Task: estimate the r2SCAN+rVV10 result for a surface Si atom (bonded to 3 N, and to O of the adsorbate; 0.5 Å above the adsorbate-free surface's top heavy atom) beside intact adsorbed acetic acid on clean β-Si3N4(10-10) surface (coverage 0.76 per nm²) (remark: at best metastable, as a reacted form is lower; a bond of the surface opens).
Answer: shortest bond length Si-N 1.71 Å, longest bond length Si-N 1.79 Å and bond length Si-O (to the adsorbate) 1.64 Å